crystal; system; method; density of states within about 0.2 eV of the Fermi energy [states/eV per atom]; total energy per atom referenced to zero strain [meV/atom]; average in-plane stress (tensile positive) [N/m]
HgSiCSe; 2D slab, +3% in-plane biaxial strain; DFT-PBE; 0.381; 16.49; 2.835